First-principles data

Compound; Space group; System; Theory; r_min(F–Mg), charge state q = +1 [Å]
MgZn3Se4; No. 215; F interstitial, alloy with ordered site occupancies; HSE06 hybrid DFT; 1.93